Calculated properties

Ge2SiS6(100) surface (#72)
functional: r²SCAN
surface energy per unit area: 0.32 J/m2

La3TeS2(10-13) surface (#164)
functional: r2SCAN+rVV10
surface energy per unit area: 0.92 J/m2

TaGeSi(11-20) surface (#153)
functional: r²SCAN
surface energy per unit area: 1.91 J/m2

Ag3AsSe4 (Pmn21), (110) surface
functional: r²SCAN
surface energy per unit area: 0.20 J/m2

Ni3InSnSe2(0001) surface (#166), non-spin-polarized
functional: PBEsol
surface energy per unit area: 0.56 J/m2

Tl3TaO4(12-30) surface (#173)
functional: r²SCAN
surface energy per unit area: 0.15 J/m2

L12 ScGa3(110) surface (#221)
functional: r²SCAN
surface energy per unit area: 1.07 J/m2

In5As3Se3(13-3) surface (#8)
functional: r2SCAN+rVV10
surface energy per unit area: 0.69 J/m2

Li3Mg8Ag(110) surface (#12)
functional: r²SCAN
surface energy per unit area: 0.77 J/m2

Cs2GeTe4(100) surface (#62)
functional: r²SCAN
surface energy per unit area: 0.18 J/m2

Mn2Co3Si(100) surface (#65)
functional: r²SCAN
surface energy per unit area: 2.29 J/m2

LiLuW2O8 (P2/c), (011) surface
functional: r2SCAN+rVV10
surface energy per unit area: 0.91 J/m2

CdSiBi2(102) surface (#122)
functional: r2SCAN+rVV10
surface energy per unit area: 0.50 J/m2

Ta3Zn2N(210) surface (#213)
functional: r²SCAN
surface energy per unit area: 2.73 J/m2

Ni2Rh(001) surface (#71)
functional: r²SCAN
surface energy per unit area: 2.30 J/m2

LiAgO (I4/mmm), (110) surface
functional: r²SCAN
surface energy per unit area: 0.44 J/m2

SrAlSi (P-6m2), (0001) surface
functional: PBEsol
surface energy per unit area: 0.94 J/m2

Mg2SeS(100) surface (#33)
functional: r²SCAN
surface energy per unit area: 0.56 J/m2

Dy2Tl(102) surface (#59)
functional: r²SCAN
surface energy per unit area: 1.07 J/m2

KTa3S6(0001) surface (#189)
functional: PBEsol
surface energy per unit area: 0.25 J/m2

elpasolite Cs2AgBiBr6(221) surface
functional: r2SCAN+rVV10
surface energy per unit area: 0.28 J/m2

Sr4CdTl3(101) surface (#139)
functional: r2SCAN+rVV10
surface energy per unit area: 0.73 J/m2

BaGa2Sb2O7(0001) surface (#155)
functional: r²SCAN
remark: may be polar
surface energy per unit area: 1.71 J/m2

NdPdBi2(113) surface (#129)
functional: r2SCAN+rVV10
surface energy per unit area: 0.97 J/m2

BaTiF6 (Fm-3m), (100) surface
functional: r2SCAN+U+rVV10
surface energy per unit area: 0.27 J/m2

orthorhombic K3SbS4(001) surface
functional: r2SCAN+rVV10
surface energy per unit area: 0.36 J/m2

Fe3Al2B2(111) surface (#65)
functional: r²SCAN
surface energy per unit area: 1.91 J/m2

BaZnSiO4(10-10) surface (#173)
functional: r2SCAN+rVV10
surface energy per unit area: 1.11 J/m2

NaMg4Sn2(110) surface (#136)
functional: r²SCAN
surface energy per unit area: 0.59 J/m2

YRh2Si(331) surface (#225)
functional: r²SCAN
remark: perhaps lowered by a distortion
surface energy per unit area: 0.86 J/m2

Hf3SnO8(10-1) surface (#3)
functional: r2SCAN+rVV10
surface energy per unit area: 2.40 J/m2

hcp Ag (P63/mmc), (10-11) surface
functional: r²SCAN
surface energy per unit area: 0.97 J/m2
experiment: Ag (Fm-3m): mean surface energy = 1.086 J/m²